Computed values

formula & system & functional & remark & average ICOHP of the intact Si–C back bonds before surface modification (lifted surface Si bonded to 3 added O) [eV] & average ICOHP of the intact Si–C back bonds after modification for a lifted surface Si atom bonded to 3 added O [eV] \\
\hline
14.9 O/nm² adsorbed on the initially bare 4H-SiC (11-20) surface & surface area of 1.07 nm² per cell & r2SCAN+rVV10 & a lower structure may exist; a rebuilt layer, which a real surface needn't reach; from a provisional projection & -8.88 & -7.35 \\